When ordered Mg0.8Zn0.2S0.2Te0.4Se0.4 [P1] is calculated with r²SCAN-L, the onset of strong absorption (10 per μm) is 3.618 eV, the reflectance at 589 nm is 18.18 %, the refractive index at 589 nm is 2.487, the extinction coefficient at 589 nm is 0.000, the refractive index at 193 nm is 2.092 and the extinction coefficient at 193 nm is 1.920.

When the (001) face of ordered Hf0.2Ti0.8C [I4/m] (8.7 Å thick layer) is calculated with hybrid DFT (HSE06) (remark: doubtful: it includes the strain energy of another functional's geometry), the surface energy is 1.80 J/m².

When Ti2AlN [R3m] is calculated with HSE12, the density of states within about 0.4 eV of the Fermi level is 0.308 states/eV per atom.

When HfMoN [P4/nmm] is calculated with AM05, the calculated band gap is 0.00 eV.

We ran DFT (r2SCAN) on the (100) face of SrScAs [P4/nmm] (19.1 Å thick layer) and found that its work function is 3.18 eV.

We ran DFT (r2SCAN) on YNi2Zn [Pmma] and found that its lattice constant a is 4.917 Å, its lattice constant b is 3.930 Å and its lattice constant c is 6.582 Å.

We ran DFT (PBEsol) on Fe2CoPtNi8 [P2/m] and found that its density of states within about 0.4 eV of the Fermi level is 1.083 states/eV per atom, its spin polarisation near the Fermi level is -49.02 % and its largest spin moment on one atom is 2.804 μB.

When Ta3Ti2Ru7 [P-3m1] is calculated with DFT (r2SCAN), the volume is 15.6 Å³ per atom.